DFT results

C₄H₄I₂ZnN₂ in C2/c, #15 by r²SCAN+D3(BJ) => lowest optical-branch frequency at the BZ center (negative for an imaginary mode) 29.11 cm⁻¹, mean electronic dielectric constant ε∞ 3.976, n∞ (orientational average) 1.994
MoAlF6 in Fm-3m by MACE-MPA-0 (machine-learned potential) => lowest optical-branch frequency at the BZ center (negative for an imaginary mode) -72.25 cm⁻¹
ScInGe₂O₇ in C2, #5 by MACE-MPA-0+D3(BJ) (machine-learned potential) => lowest optical-branch frequency at the BZ center (negative for an imaginary mode) 28.13 cm⁻¹
MgCePO in R3̄m, #166 by MACE-MPA-0 (machine-learned potential) => lowest optical-branch frequency at the BZ center (negative for an imaginary mode) 86.62 cm⁻¹